Formula	Space group	Case	Method	Remark	Result
CaO5Sr4	I4/m	-	r2SCAN0	-	volume 16 A^3/atom
O8Si3Zn2	P4332	-	r2SCAN with the gap of HSE06, with independent particles	-	largest principal static electronic refractive index n(0) 1.75; E_0 (Wemple-DiDomenico model) 13.5 eV
LaSi3Ta	P63/mmc	temperature: 1600	PET-MAD	-	spread in axial thermal expansivity (largest minus smallest) from 300 to 1600 K, by molecular dynamics with a foundation-model potential 2.7 10⁻⁶/K
hexagonal GaO3Y	P63cm	-	r2SCAN with independent particles and HSE06's gap, at 589 nm	-	double refraction at 589 nm (if that is longer than the direct-gap wavelength) 0.007; refractive index at 589 nm (for photon energies below the direct gap) 1.94
Ba2BiNbO6 (11-20)	R-3	-	r2SCAN+rVV10	-	E_surf 0.7 J/m2
Cu2Sn2Y (112)	P4/nmm	-	r2SCAN	-	E_surf 0.9 J/m2
HfIn2Zr9	Pmmm	spin-orbit: if heavy	Eliashberg theory (on r2SCAN's linear response, with PBEsol's spin-orbit correction)	-	ξ_clean (r²SCAN, incl. spin-orbit coupling correction, if any) 29 nm; relative spread of the superconducting gap over the Fermi surface (r2SCAN, with any SOC correction) 29 %; electron–phonon coupling constant times mean square phonon energy (r2SCAN, including any spin–orbit correction) 188 meV²
MnFe8	R-3	-	r2SCAN	the magnetic order is undecided	magnetic moment 2.8 μB/atom